r²SCAN+U predicts that Cs4NaPu3O12 in I4/m has an electron occupation of the 2p subshell per oxygen atom of 4.6 and an occupied O 2p band center relative to the valence band maximum of -2.32 eV.

DFT-r2SCAN predicts that Ba2HfO4 in I4/mmm has an electron occupation of the 5p subshell per barium atom of 5.9, an occupied Ba 5p band center relative to the valence band maximum of -10.75 eV, an electron occupation of the 5d subshell per hafnium atom of 1.8, an occupied Hf 5d band center relative to the valence band maximum of -2.69 eV, an electron occupation of the 2p subshell per oxygen atom of 5.2 and an occupied O 2p band center relative to the valence band maximum of -1.51 eV.